Simulation summary

[RPBE//r2SCAN+rVV10] H-covered Si(001)-2×1, with one P atom just under the site, reaction BH3(g) + H* → BH2* + H2(g) (exchange with a surface group; the two bonds swap partners) at a surface Si atom, 2.36 nm² cell (remark: not checked against measurements; a higher saddle may lie on the way; a state may be no true minimum; the saddle covers only a later part of the step): reverse barrier height with respect to the products in their adsorbed state = 0.23 eV
[HSE06 on r2SCAN geometries] In-Ga-O in the amorphous phase (In:Ga at. ratio 3:1), O vacancy (charge +1; the missing O was bonded to 4 In; nearest metals In at 2.0 Å, In at 2.2 Å, In at 2.3 Å, In at 3.0 Å and Ga at 3.2 Å) (remark: not checked against measurements; a learned potential made the glass; it may ionize in a larger cell; this form is never the stable one in HSE06): square root of the second central moment of the full EPR spectrum due to In, Ga and H hyperfine interactions = 610.6 mT, standard deviation of the complete electron paramagnetic resonance line shape from hyperfine coupling to all indium, gallium and hydrogen nuclei but the single largest contributor = 55.0 mT, spin PR (fraction of the ~180-atom supercell) = 0.032
[HSE06 on r2SCAN geometries] amorphous InGaZnO4 (cooled at 270 K/ps), In atom (bonded to 5 O at 2.05 to 2.39 Å), defect-free, quenched sample 5 (remark: such values missed their lab check, which had only other elements; a learned potential made the glass): ¹¹⁵In NQCC (C_Q) = 369 MHz
[r2SCAN+rVV10] In-doped wurtzite AlN with In on 8.33% of cation sites, (0001) layer biaxially strained by +1%, one Al44In4N48 quasirandom cell, no configurational averaging: ECN of Al = 4.0, mean bond distance of Al to its bonded neighbours = 1.904 Å, ECN of In = 4.0, mean bond distance of In to its bonded neighbours = 2.116 Å, ECN of N = 3.9, mean bond distance of N to its bonded neighbours = 1.912 Å